DFT results

Task: estimate the LAK with a full core hole on r2SCAN geometries result for an O atom (neighbours Ga at 1.75 Å (which has 3 O), Ga at 1.81 Å (4 O); 2.66 Å from the defect) at an O vacancy (charge +2; the missing O was bonded to 3 Ga; nearest metals Ga at 2.4 Å, Ga at 2.5 Å, Ga at 2.7 Å, Ga at 3.1 Å and Ga at 3.7 Å) in amorphous Ga2O3 (remark: such values missed their lab check; a learned potential made the glass; includes a lasting rearrangement of the glass).
Answer: ΔE_onset (O K-edge XAS, relative to the same atom without the defect) -2.58 eV and O K-edge XAS centroid shift vs. the same atom in the defect-free structure -0.47 eV

Q: What does LAK on r2SCAN geometries give for InSb (F-43m) at a substitutional Si doping level of 2.3×10²⁰ cm⁻³ (In-site dopant fraction x = 1.56%) (periodic array of neutral dopants, at the undoped r2SCAN+rVV10 lattice, no spin-orbit coupling) (remark: the same calculation in HSE06 missed its lab check; the sampled k-points may miss some valleys)?
A: The increase in the absorption threshold energy on adding the same number of electrons to the undoped host in jellium is 0.806 eV, the optical effective mass of the undoped host with the same number of electrons added in a jellium background is 0.165 m_e and the unscreened Drude plasma energy with the dopants replaced by jellium at the same free-electron density is 1.37 eV.

Task: estimate the rev-vdW-DF2 result for Zr(CH₃)Cl₃ adsorbate on D0₂₃-type ZrAl₃(110), Al termination.
Answer: shortest Zr–Al bond length between adsorbate and surface 2.93 Å, nearest-neighbor distance from adsorbate Zr to surface Zr 2.98 Å, shortest C–Al bond length between adsorbate and surface 2.19 Å, shortest Cl–Al bond length between adsorbate and surface 2.39 Å, intra-adsorbate Zr–C bond length 2.44 Å and longest C-H bond length in the adsorbate 1.12 Å

Task: estimate the DD-r2SCAN result for O on C's site next to a vacancy of Si in 3C-SiC (F-43m) (in its lowest form at each charge) (remark: not checked against measurements).
Answer: relaxation volume at charge -1, Fermi level at the top of the valence band -0.6 Å³, relaxation volume at charge -1, Fermi level at the bottom of the conduction band -0.3 Å³, minimum dE_f/dε over defect orientations for biaxial tensile strain in the (001) plane, q = -1, EF at the VBM -22 meV/%, maximum dE_f/dε over defect orientations for biaxial tensile strain in the (001) plane, q = -1, EF at the VBM 29 meV/%, lowest slope of formation energy vs. tensile strain among defect orientations, uniaxial stress along [110], charge -1, Fermi level at the valence band maximum -16 meV/% and maximum strain derivative of the defect formation energy over orientations, uniaxial tension along [110], charge state -1, Fermi level at the VBM 44 meV/%

Task: estimate the LAK on r2SCAN geometries result for an O atom (bonded to 1 In and 3 Zn; 3.33 Å from the defect) at an O vacancy (charge +2; the missing O was bonded to 2 In and 1 Ga; nearest metals Ga at 2.0 Å, In at 2.4 Å, In at 2.4 Å, Zn at 3.1 Å and Ga at 3.3 Å) in amorphous phase of In-Ga-Zn-O with 2:1:2 cation stoichiometry (remark: such values missed their lab check; a learned potential made the glass).
Answer: ¹⁷O quadrupolar coupling constant C_Q -2.19 MHz

Q: What does r2SCAN+rVV10 give for the band of the antisymmetric C-H stretch of CH3 bonded to Ga (2 modes per cell) at the reacting site after the step AlMe2* → AlMe* + Me* (earlier: AlMe3 monomer dissociates at its bond to Me) on adsorbate-free amorphous InGaZnO₄ (1.2 nm² cell) (remark: such values missed their lab check in r2SCAN+rVV10; one small patch, and a learned potential made the glass; the product may have lower forms)?
A: The lowest harmonic frequency in the band is 3114 cm^-1 and the ν̃_harm of the band's highest-wavenumber component is 3135 cm^-1.

Task: estimate the r2SCAN on r2SCAN+rVV10 geometries result for an O atom (in C4H13MoN2O; bonded to H and Mo; accepting 2 H bonds from O) of the adsorbed product of the step O-Mo(NMe2)3* + H2O → O-Mo(NMe2)2(OH)* + HNMe2 (earlier: Mo(NMe2)4 binds at O-H and loses NMe2 as HNMe2) on OH-terminated α-cristobalite SiO₂(101) bearing 4.9 single Si–OH groups per square nanometer (coverage 0.61 per nm²) (remark: not fully relaxed in its magnetic state; the product may have lower forms).
Answer: initial-state Bader charge of O (no core hole) -1.26 e, Bader charge on core-ionised O, counting the hole's positive charge -0.78 e and change in adsorbate Bader electron population from the ground state to the core-hole state (overestimates electron transfer) 0.17

Task: estimate the r2SCAN+rVV10 result for a polar o-phase (Pca21) Hf₀.₅Zr₀.₅O₂ (111) layer between two grounded Rh (111) contacts (10 cation planes thick, ordered alloy, fcc Rh strained to fit the film, abrupt single-domain model, polarization counted from cubic fluorite, planes counted from the interface that the polarization points away from) (remark: not checked against measurements).
Answer: polar cation–anion off-centring along the film normal in cation layer 7 0.17 Å, polar cation–anion off-centring along the film normal in cation layer 8 0.17 Å, polar cation–anion off-centring along the film normal in cation layer 9 0.17 Å and polar cation–anion off-centring along the film normal in cation layer 10 0.23 Å

Task: estimate the DFT-LDA result for a rutile cell of 16 TiO₂ formula units in which 1 Er and 1 Ta occupy Ti sites (lowest arrangement found, stress-free, space group Cm, the ideal rutile cell's axes a ≤ b, single domain at 0 K and fixed strain) (remark: the same calculation in r2SCAN+rVV10 missed its lab check; the rutile cell can't hold a distortion that may lower it; a very soft mode makes the permittivity uncertain along one axis; functionals disagree on how polar it is; the cell is polar, so this may be a frozen ferroelectric's response; undoped rutile TiO2 comes out much too soft).
Answer: average static dielectric constant 680, εa(0) 367, static κ along the b axis 367 and static dielectric constant along c 1310

Task: estimate the RPBE on rescaled r2SCAN geometries result for one additional Ar atom incorporated in an amorphous Ta₂N matrix (in one cell, at the most stable site, with nearby atoms Ta 2.55, N 2.60, Ta 2.64, N 2.65, Ta 2.69, N 2.73, N 2.80, Ta 3.01, Ta 3.05, Ta 3.20 Å away, without zero-point energy) (remark: not checked against measurements; a most stable site has a host atom moved to another place, and a lower one may have been missed; a learned potential made the glass).
Answer: dissolution energy at the most stable site per atom, from Ar gas 4.42 eV

Q: What does ωB97X-D3(BJ) give for the transition state of the gas-phase abstraction WH2Cp2 + O → WHCp2 + OH (triplet path)?
A: The breaking W–H bond length is 1.72 Å, the W-H Mayer bond order (breaking bond) is 0.65, the r_O–H (forming bond) is 1.48 Å and the Mayer bond order of the forming O-H bond is 0.28.

Q: What does HSE06 hybrid DFT give for a nearest-neighbor V_Hf–Hᵢ pair in monoclinic hafnium(IV) oxide (#14) (net spin 1 μB at charge 0 and 0 μB at charge -1) (remark: the host also self-traps holes; such energies were too low in their lab check)?
A: The vertical emission energy for radiative hole capture at charge state -1 is 0.33 eV and the vertical absorption energy for exciting a valence band electron to the defect at charge 0 is 3.35 eV.

Task: estimate the r2SCAN meta-GGA result for a free-standing 0.49 nm diameter [010] nanowire of Cu3Al (Pmmn) (with the a axis shorter than b, 8 atoms per repeat, as Al2Cu6).
Answer: proportion of bulk bonds up to 3.08 Å long missing from the unrelaxed as-cut structure 46 % and ratio of undercoordinated to total atoms Nuc/N_tot for the ideal bulk truncation 100 %

Task: estimate the r2SCAN meta-GGA result for an O atom (neighbours Ga at 1.84 Å (which has 3 O), Ga at 1.94 Å (5 O), Zn at 2.12 Å (4 O); 2.99 Å from the defect) at an O vacancy (charge +1; the missing O was bonded to 3 Ga and 1 Zn; nearest metals Ga at 1.7 Å, Ga at 1.9 Å, Ga at 2.3 Å, Zn at 2.4 Å and Ga at 3.1 Å) in amorphous gallium zinc oxide with an atomic Ga:Zn ratio of 1:2 (remark: a learned potential made the glass; this form is never the stable one in HSE06).
Answer: atomic s spin population ρs in the PAW sphere 0.003 electrons and p-electron spin moment of the atom within its PAW sphere 0.053 electrons

Task: estimate the r2SCAN meta-GGA result for an In atom (bonded to 4 O and 1 H; to 5 O without the defect; 2.11 Å from the defect) at an O vacancy holding one H (charge -1; as H on metal; the missing O was bonded to 4 In; nearest metals In at 2.2 Å, In at 2.3 Å, In at 2.5 Å, In at 2.6 Å and Ga at 3.5 Å) in amorphous In-Ga-Zn oxide (In:Ga:Zn = 3:1:1) (remark: not checked against measurements; a learned potential made the glass; it may ionize in a larger cell; metals trap two of the electrons, and in HSE06 such forms are almost never as stable as charge +1; without the cell's charged background, about 0.2 eV higher per unit of positive charge; with the core hole its sign may differ).
Answer: initial-state In 1s core-level binding energy shift relative to the In average in the defect-free film 0.68 eV and In 1s BE shift (initial state only, same atom, defective minus pristine) 0.36 eV

Q: What does r2SCAN meta-GGA give for Pd_Ga in gallium monoarsenide (in its lowest form at each charge) (remark: the spin is unsure)?
A: The relaxation volume of the defect with charge 0 is 0.4 Å³, the strain derivative of the formation energy in charge state 0 under tensile biaxial strain in the (001) plane is -2 meV/% and the strain derivative of the defect formation energy under uniaxial tension along [110], charge state 0 is -1 meV/%.

Task: estimate the rev-vdW-DF2 result for the reaction CH3N(CH2)CH2* → CH3NCH2* + CH2* on Al/Cu-terminated θ-CuAl2(101).
Answer: TS N···C distance (bond cleavage) 2.17 Å, modulus of the imaginary harmonic frequency of the transition structure on a rigid slab 390 cm^-1, q_ads(TS), net Bader charge -1.78 e and ZPE correction to the forward barrier -0.13 eV

Q: What does PBE0-D3(BJ)/SMD//B3LYP-D4 give for the aqueous reaction of H₂O₂ with GeH(GeH₃)₂-GeH₃ (a model cluster for germanium) that oxidizes the Ge–Ge bond (3 further explicit waters, etchant at 1 mol/L, one-step oxidation) (remark: this method missed its lab check; the change with temperature is unreliable; another saddle is lower in this method; ωB97M-V's barriers for Ge and SiGe are far above those from measured etch rates)?
A: The log10 of the per-bond transition state theory rate in s⁻¹ at 80 °C in 1 M etchant is -13.5.

Q: What does r2SCAN molecular dynamics give for one impact of a neutral 4 eV Xe atom on clean (111) surface of platinum (incident at 45° from the normal, on a line that passes 1.61 Å from Pt at the top and 0.84 Å from Pt at the top, slab at 0 K, depths below the host's highest atom, negative above it) (remark: one trajectory, not a mean)?
A: The E_kin of the slab at 436.4 fs is 0.50 eV and the E_kin of the slab at 478.4 fs is 0.40 eV.

Q: What does r2SCAN meta-GGA give for Oᵢ in platinum dialuminide (#225) (under 1 bar each of H2O and H2, if no compound forms) (remark: not checked against measurements; the lowest interstitial has a host atom off its site, which may take a high barrier to reach; in the undisturbed crystal it would dissolve less, bind to vacancies more strongly and perhaps move faster; beyond the dilute limit, so only a formal value)?
A: The base-10 logarithm of the solid solubility of oxygen at 100 °C in atoms per matrix atom is -0.1, the base-10 logarithm of the solid solubility of oxygen at 400 °C in atoms per matrix atom is -0.3 and the base-10 logarithm of the solid solubility of oxygen at 800 °C in atoms per matrix atom is -0.2.

Q: What does r2SCAN+rVV10//rev-vdW-DF2 give for the reaction HCN* → CN* + H* on Rh(100) (remark: the same calculation in rev-vdW-DF2 missed its lab check)?
A: The barrier height from the adsorbed reactant to the transition state is 0.55 eV and the TS energy vs. gas-phase reactant is -1.91 eV.

Task: estimate the DD-PBE0 on HSE06 geometries result for a nearest-neighbor Sr_Zr–Ta_Zr pair in monoclinic zirconium(IV) oxide (#14) (charge -2, spin 1/2, about C1 symmetry, nucleus: Zr with 7 O at 2.06 to 2.27 Å, 3.42 Å from the atom with the most spin).
Answer: spin-up minus spin-down electron count in the atom's Voronoi cell 0.013 electrons

Q: What does rev-vdW-DF2 give for Ni(CH3CH(CH3)NCHCHNC(CH3)CH3)(iPr-dad) adsorbed on Ni/Si-terminated NiSi(111) precovered with 13.0 Si per nm² (1.54 nm² cell, iPr-dad: 1,4-diisopropyl-1,4-diazabutadiene) (remark: this method missed its lab check on clean surfaces; the surface itself rearranges; the search may have missed a lower arrangement of the layer; the clean surface was searched harder than the layer)?
A: The adsorption energy difference from the bare surface (positive if weaker) is 1.33 eV.

Q: What does HSE06 on r2SCAN+rVV10 geometries give for ZrO₂ in the tetragonal P42/nmc structure with Al replacing 3.12% of the cations and H replacing 1.56% of the anions (stress-free, one quasi-random Zr31AlO63H cell) (remark: not checked against measurements)?
A: The calculated VBM–CBM gap (counting any defect levels) is 5.64 eV.

Task: estimate the r2SCAN meta-GGA result for the Ru_Co-O_i pair in cobalt metal (#225) (108-site supercell, 2.03 Å apart, sharing 4 host neighbours, O beside 5 Co).
Answer: minimum O-Co distance 1.88 Å

Task: estimate the r2SCAN meta-GGA result for cleavage on the (111) plane of Ge (Fd-3m) (cut between atomic planes 2.46 Å apart).
Answer: energy per unit area to pull the two half-crystals rigidly apart by 1.4 Å 1.929 J/m2, energy per unit area to pull the two half-crystals rigidly apart by 1.9 Å 2.261 J/m2, energy per unit area to pull the two half-crystals rigidly apart by 2.6 Å 2.412 J/m2, energy per unit area to pull the two half-crystals rigidly apart by 3.6 Å 2.459 J/m2 and decohesion energy for complete rigid separation 2.473 J/m2

Task: estimate the DFT (PBEsol) result for the band of the Mo-Cl stretch of Cl bonded to Mo (one mode per cell) at the reacting site before the step MoO2Cl* → MoO2* + Cl* (earlier: MoO2Cl2 dissociates at its bond to Cl) on adsorbate-free Ir(111) (1.0 nm² cell) (remark: not checked against measurements).
Answer: IIR per cell (E ⊥ surface) 45 km/mol

Task: estimate the r2SCAN meta-GGA result for Ga_P in gallium monophosphide (net spin 1 μB at charge -1 and 0 μB at charge -2).
Answer: generalized coordinate change ΔQ, charge states -1/-2 2.06 amu^½ Å and peak atomic displacement for the -1/-2 charge-state pair 0.10 Å

Q: What does rev-vdW-DF2 give for the band of the scissor of NH2 bonded to Si (4 modes per cell) at the reacting site after the step N-H* + HfCl4 → N-HfCl3* + HCl on β-Si3N4(10-10) with 4.5 NH2 and 4.5 NH per nm² (1.3 nm² cell) (remark: such values missed their lab check in r2SCAN+rVV10; the product may have lower forms)?
A: The intensity-weighted band center in the harmonic approximation is 1532 cm^-1.

Task: estimate the r2SCAN+rVV10 result for the reaction 1/2 F2(g) → F(surface) on initially bare Pd(111), after adsorbing 3.8 F per nm² (0.79 nm² cell) (remark: this method missed its lab check; its electronic state is in doubt; r2SCAN+rVV10's magnetism here may be an artefact).
Answer: integral reaction energy at this coverage, averaged from zero coverage -2.52 eV and average reaction energy from 1.3 per nm² to this coverage -2.53 eV

Task: estimate the HSE06 on r2SCAN geometries result for a Zn atom (bonded to 4 O; 3.67 Å from the defect) at an O vacancy with one H 3.7 Å away (charge +1; as H on metal; the missing O was bonded to 3 In and 2 Zn; the metals nearest to the vacant site are Zn at 2.2 Å, In at 2.2 Å, In at 2.3 Å, In at 2.5 Å and Zn at 2.5 Å) in amorphous phase of In-Ga-Zn-O with 2:1:3 cation stoichiometry (remark: such values missed their lab check; a learned potential made the glass).
Answer: ⁶⁷Zn NQCC (C_Q) 26.1 MHz

Task: estimate the RPBE on rescaled r2SCAN geometries result for F trapped at a vacancy of Al in Ni2Al3 (P-3m1) (the lowest of the inequivalent Al sites, F next to 2 Al, one Ni atom moved from its own site to a site of Al) (remark: not checked against measurements; includes the vacancy's move to another kind of site).
Answer: binding energy of interstitial fluorine to the vacancy excluding ZPE (positive for attraction) 0.65 eV and F–vacancy binding energy (relative to interstitial F, positive for attraction, with r2SCAN ZPE correction) 0.65 eV